First-principles data

With LAK on r2SCAN geometries, we obtain for a Zn atom (bonded to 4 O; to 5 O without the defect; 2.80 Å from the defect) at an O vacancy holding one H (charge +1; as H on metal; the missing O was bonded to 1 In, 1 Ga and 2 Zn; nearest metals Ga at 1.9 Å, In at 2.3 Å, Zn at 2.6 Å, Zn at 3.1 Å and In at 3.6 Å) in InGaZnO4 (amorphous) (remark: such values missed their lab check; a learned potential made the glass; includes a lasting rearrangement of the glass) a ⁶⁷Zn NQCC (C_Q) of 30.0 MHz.